Computed values

Formula	Space group	Method	Remark	Result	lab value
Cs2KO6Os	#42	DFT (r2SCAN)	the magnetic order is undecided	max. atomic moment 0.80 μB; saturation magnetization 0.06 T; magnetic energy difference ΔE = E_other − EFM (lowest-energy other order) 0.0 meV per magnetic atom	-
CuMnNaTe2	#194	DFT (r2SCAN)	-	max. atomic moment 4.20 μB; saturation magnetization 0.00 T; magnetic energy difference ΔE = E_other − EFM (lowest-energy other order) -80 meV per magnetic atom	-
ThNi3Pt2	R3m	DFT (r2SCAN)	-	max. atomic moment 0.53 μB; saturation magnetization 0.18 T; abs(P(EF)) 67 %; magnetic energy difference ΔE = E_other − EFM (lowest-energy other order) 9 meV per magnetic atom	-
GaPd2U	#62	DFT (r2SCAN)	-	max. atomic moment 2.46 μB; saturation magnetization 0.00 T; abs(P(EF)) 0.0 %; magnetic energy difference ΔE = E_other − EFM (lowest-energy other order) -10 meV per magnetic atom	-
Mn2O9Zn7	#8	r2SCAN+U	-	max. atomic moment 4.03 μB; saturation magnetization 0.00 T; magnetic energy difference ΔE = E_other − EFM (lowest-energy other order) -18 meV per magnetic atom	-
FeO3V	#148	r2SCAN+U+rVV10	-	max. atomic moment 3.86 μB; saturation magnetization 0.69 T; magnetic energy difference ΔE = E_other − EFM (lowest-energy other order) -187 meV per magnetic atom	FeO3V (phase not stated): saturation moment per atom = 0.03 μB (4.2 K, at 11 kG, weak net moment, vibrating coil magnetometer)
CrMnNaTe2	#115	DFT (r2SCAN)	-	max. atomic moment 4.20 μB; saturation magnetization 0.00 T; magnetic energy difference ΔE = E_other − EFM (lowest-energy other order) -401 meV per magnetic atom	-
Cr2S4Ti	#8	DFT (r2SCAN)	the magnetic order is undecided	max. atomic moment 3.26 μB; saturation magnetization 0.19 T; abs(P(EF)) 76 %; magnetic energy difference ΔE = E_other − EFM (lowest-energy other order) -32 meV per magnetic atom	-